At the optB86b-vdW on r²SCAN geometries level, interstitial In (In(i)) diffusion in ZrB2 (#191) (remark: not checked against measurements; may not be converged with the cell's size; a lower path may be missing) shows a highest saddle-point energy along the In diffusion path relative to bulk In of 15.39 eV.
At the optB86b-vdW on r²SCAN geometries level, interstitial Rh (Rh(i)) diffusion in TaN (#189) (remark: not checked against measurements; may not be converged with the cell's size) shows a highest saddle-point energy along the Rh diffusion path relative to bulk Rh of 9.46 eV.
According to RPBE on r²SCAN geometries, interstitial Cr (Cr(i)) diffusion in Ta (#136) (remark: not checked against measurements) has a highest saddle-point energy along the Cr diffusion path relative to bulk Cr of 3.61 eV.